{"formula": "monoclinic Y2O3", "sg": "C2/m", "experiment": "Y2O3 (cubic, Ia-3): band gap = 5.6 eV", "xc": "GW (G₀W₀@HSE06)", "theoretical minimum vertical band gap [eV]": 6.414}